First-principles data

HSE06-D3(BJ)//r2SCAN+rVV10 predicts that the reaction Al (adatom) + As (top layer) → Al (top layer) + As (adatom) (an adatom's exchange into the top layer) on clean Si(001)-2×1, with its top layer of As (2.36 nm² cell) (remark: not checked against measurements) has an E_rxn of 0.46 eV. optB88-vdW//rev-vdW-DF2 predicts that I loss from TaI2* to give TaI* and I* on the N-terminated (10-11) facet of epsilon-TaN (remark: this method puts whole depositions too far uphill) has a ΔE of reaction with adsorbates at infinite separation of -0.22 eV. rev-vdW-DF2 predicts that the reaction Mo(N(CH3)2)3(NH)* + H* → Mo(N(CH3)2)2(NH)* + HN(CH3)2* on Mo/N-terminated β-Mo2N(001) (remark: this method puts whole depositions too far uphill) has a ΔE of reaction with adsorbates at infinite separation of 0.16 eV. RPBE//r2SCAN+rVV10 gives the etch step *Ga + *OH + HF(g) + H2O(g) → *Ga-F + H2O(g) + H2O(g) (HF turning OH into H2O, with H2O as the proton's relay) on (0001) surface of GaN with three quarters of the topmost gallium atoms capped by OH and the remainder by H2O (surface area of 1.05 nm² per cell) (remark: not checked against measurements; the polar slab has an unscreened field; the surface is metastable, as it has a lower form) a reaction energy from the separated reactants to the separated products of -0.34 eV, a reaction energy from the separated reactants to the separated products, at the best site found of -0.47 eV, a reaction energy before product desorption, relative to the separated reactants of 0.24 eV and an energy to desorb both gaseous products of -0.58 eV. rev-vdW-DF2 gives the reaction Ru(cymene)* → Ru* + cymene* on Ru(0001) (cymene: p-cymene) (remark: this method puts whole depositions too far uphill) a ΔE of reaction with adsorbates at infinite separation of -0.30 eV. r2SCAN+rVV10//rev-vdW-DF2 predicts that the reaction CH2OH* → CHOH* + H* on Al-terminated Al3Ti(110) (remark: not checked against measurements) has a ΔE of reaction with adsorbates at infinite separation of 0.75 eV. rev-vdW-DF2 predicts that AlFI3(a) → AlI3(a) + F(a) on IrAl(110)-Al/Ir (remark: this method puts whole depositions too far uphill; a bond is so stretched that an adsorbate may be little more than its pieces) has a ΔE of reaction with adsorbates at infinite separation of 0.91 eV. RPBE//rev-vdW-DF2 gives the dissociation of adsorbed CH3C to adsorbed CH3 and C on the Si termination of PtSi(011) (cell with b < a < c) (remark: not checked against measurements; the surface itself rearranges) a ΔE of reaction with adsorbates at infinite separation of 0.25 eV.